DFT results

HSE06 run on cubic ZnSe, (Al_Zn + V_Se) complex finished: (3+/+) thermodynamic transition level above the valence band edge = 0.75 eV, (3+/+) thermodynamic transition level below the conduction band edge = 1.67 eV
r2SCAN run on In4IrNiBa2 in Amm2, (010)-oriented surface, In4IrNiBa2 termination above In4IrNiBa2 finished: surface energy γ = 0.92 J m-2
r2SCAN run on MgB7 in Imma, (010) surface, ending in 2 Mg over B and, on the other side, ending in B over B and 3 B finished: mean specific surface energy = 2.02 J m-2, energy of occupied surface states above the valence band maximum = 0.25 eV, unoccupied surface-state position below the conduction band edge = 0.39 eV, tensile surface stress averaged over both faces and all in-plane directions = 0.7 N/m
HSE06 run on alpha-quartz SiO2 in P3221, C on O's site next to C on O's site finished: binding energy E_b for (C_O–C_O)^{×} from C_O^{×} + C_O^{×} (positive means attraction) = 4.72 eV, binding energy E_b for (C_O–C_O)′ from C_O′ + C_O^{×} (positive means attraction) = 3.90 eV
r2SCAN with HSE06 band edges run on LuNaS2 in R-3m, V_Na center, in the growth that favours it most (remark: further charges may be stable) finished: defect formation energy at the valence band maximum (q = +1) = 1.33 eV, defect formation energy at the valence band maximum (q = -1) = 1.67 eV
HSE06 run on Ir4Ge5 in P-4c2, (001)-oriented surface, half a layer of IrGe2 termination above Ir, from the bulk band edges finished: valence band maximum below the vacuum level = 4.74 eV
r2SCAN run on CsCl-type CdSm, (110)-oriented surface, CdSm termination above CdSm finished: surface energy γ = 0.94 J m-2
r2SCAN run on ilmenite NbLiO3, (10-14)-oriented surface, O termination above 2 O finished: surface energy γ = 0.58 J m-2
r2SCAN+rVV10 run on Te2SO7 in Pmn21 finished: distance to the convex hull = 0.0 meV/atom, E_coh = 4.07 eV atom⁻¹, crystallographic density D_x = 4.65 g/cm³, formation energy with SOC = -1.253 eV atom⁻¹ [measured: density = 4.61 g/cm³ (calculated from X-ray cell)]
r2SCAN run on Ni2CaAs2 in I4/mmm, (001)-oriented surface, Ca termination above As finished: work function Φ = 2.35 eV
r2SCAN with HSE06 band edges run on ZnAg2SiS4 in Pc, Sr_Ag center, site 2a at 0 0.15 0, in the growth that favours it most finished: defect formation energy at the valence band maximum (q = +1) = -0.25 eV, defect formation energy at the valence band maximum (q = 0) = 2.66 eV
r2SCAN with HSE06 band edges run on CaLi2GeO4 in I-42m, Mg_Li center finished: (+/−) thermodynamic transition level above the valence band edge = 5.35 eV, (+/−) thermodynamic transition level below the conduction band edge = 0.83 eV
DD-RSH-CAM run on SrY2O4 in Cmcm, Y on Sr's site finished: (+/0) thermodynamic transition level above the valence band edge = 6.14 eV, donor ionization energy (+/0) = 0.03 eV
r2SCAN with HSE06 band edges run on 2H-CuYO2, C_O center, in the growth that favours it most (remark: further charges may be stable) finished: E_form (E_F at midgap) = 8.48 eV
r2SCAN+U run on Fe2MgCu3O8 in R-3m, Cu_Fe–Fe_Cu double antisite, charge: 0 finished: energy required to interchange two atoms on nearby lattice sites = 0.14 eV
r2SCAN+rVV10 with HSE06 band edges run on BeZn3Te4 in P-43m, Te_i center finished: (+/0) thermodynamic transition level above the valence band edge = 0.34 eV, donor ionization energy (+/0) = 2.44 eV, (0/2−) thermodynamic transition level above the valence band edge = 2.07 eV, (0/2−) thermodynamic transition level below the conduction band edge = 0.71 eV
HSE06 run on GaMg2AgS4 in I-42m, V_Ga center (remark: further charges may be stable) finished: (3+/2+) thermodynamic transition level above the valence band edge = 0.26 eV, (3+/2+) thermodynamic transition level below the conduction band edge = 3.01 eV, (2+/+) thermodynamic transition level above the valence band edge = 0.44 eV, (2+/+) thermodynamic transition level below the conduction band edge = 2.82 eV, (+/0) thermodynamic transition level above the valence band edge = 1.05 eV, donor ionization energy (+/0) = 2.22 eV
HSE06 run on m-ZrO2, La_Zr center (remark: shallow levels aren't counted) finished: min. stable charge state = -1 e
r2SCAN run on Ba2GeO4 in P21/c, (010)-oriented surface, half a layer of Ba2O2 termination above Ba, 2 O, GeO, GeO, 2 O, Ba and Ba2O2, from the bulk band edges finished: electron affinity (EA) = -0.31 eV
r2SCAN run on ZnCd5O6 in C2/m, (11-1)-oriented surface, O termination above 2 Cd finished: surface energy γ = 1.16 J m-2
r2SCAN+rVV10 with HSE06 band edges run on Ga2InAs3 in Cc, V_As center, site 4a at 0.36 0.41 0.11, in the growth that favours it most finished: defect formation energy at the valence band maximum (q = +3) = 2.32 eV, defect formation energy at the valence band maximum (q = +1) = 1.59 eV, defect formation energy at the valence band maximum (q = 0) = 2.10 eV, defect formation energy at the valence band maximum (q = -1) = 2.69 eV, defect formation energy at the valence band maximum (q = -2) = 3.99 eV, defect formation energy at the valence band maximum (q = -3) = 5.33 eV
r2SCAN run on Nb3InLiCl9 in P-1, (100)-oriented surface, Li termination above In finished: surface energy γ = 0.10 J m-2
r2SCAN+rVV10 with HSE06 band edges run on stannite-type SnHgCu2Te4, N_Te center finished: acceptor ionization energy (0/−) = 0.02 eV, (0/−) thermodynamic transition level below the conduction band edge = 0.36 eV
r2SCAN+rVV10 with HSE06 band edges run on chalcopyrite AlCuTe2, Cu_i center finished: zero-phonon line for hole capture in charge state 0 = 1.34 eV, lattice relaxation energy for hole capture by the 0 charge state = 0.34 eV, average phonon energy ⟨ħω⟩ for hole trapping at a defect of charge 0 = 22 meV, lower bound on the Huang–Rhys factor S for hole capture in charge state 0 = 15.5, crossing-point barrier for nonradiative multiphonon hole capture by the center in charge state 0 = 0.72 eV, luminescence peak if a centre of charge 0 captures a hole radiatively = 0.99 eV
HSE06 run on ZrCaO3 in R-3, (10-14)-oriented surface, O termination above 2 O, from the bulk band edges finished: valence band maximum below the vacuum level = 7.58 eV
HSE06 run on sodalite-type Mg4P6N12S, V_S center (remark: further charges may be stable) finished: (2+/+) thermodynamic transition level above the valence band edge = 2.15 eV, (2+/+) thermodynamic transition level below the conduction band edge = 4.20 eV, (+/0) thermodynamic transition level above the valence band edge = 2.70 eV, donor ionization energy (+/0) = 3.65 eV, acceptor ionization energy (0/−) = 5.42 eV, (0/−) thermodynamic transition level below the conduction band edge = 0.93 eV
r2SCAN run on Ag2Mo2O7 in P-1, (010) surface, ending in O over O and Ag, from the bulk band edges finished: electron affinity (EA) = 5.27 eV
r2SCAN run on L12 TiZn3 in Pm-3m, (111) surface, ending in TiZn3 over TiZn3 finished: perpendicular relaxation of the outermost titanium atoms away from the slab's central plane = -0.19 Å, perpendicular relaxation of the outermost zinc atoms away from the slab's central plane = 0.10 Å
r2SCAN with HSE06 band edges run on Cs2I4O11 in P21/c, Cs vacancy, site 4e at 0.12 0.25 0.06, in equilibrium with the phases into which the crystal would decompose finished: E_form (E_F at midgap) = 0.31 eV
r2SCAN+rVV10 run on Ba2P2S6 in P21/c, (100) surface, ending in S over S and Ba finished: perpendicular relaxation of the outermost sulfur atoms away from the slab's central plane = -0.06 Å
r2SCAN with HSE06 band edges run on HfAs2O7 in P21/c, Al_Hf center (remark: further charges may be stable) finished: zero-phonon energy for electron capture at a centre of charge 0 = 4.39 eV, Franck-Condon shift d_FC for capture of an electron by a center of charge 0 = 1.62 eV, mean phonon energy ħω for electron capture at q = 0 = 72 meV, lower-bound estimate of the Huang–Rhys parameter S for electron trapping in charge state 0 = 22.5, classical energy barrier to non-radiative electron capture by the defect in charge state 0 = 1.18 eV, peak emission energy E_em for electron capture at charge 0 (if radiative) = 2.76 eV
HSE06 run on B4 ZnO, (V_Zn + V_Zn) complex (remark: the host may rearrange around v_Zn–v_Zn(-1)) finished: (−/3−) thermodynamic transition level above the valence band edge = 1.65 eV, (−/3−) thermodynamic transition level below the conduction band edge = 0.88 eV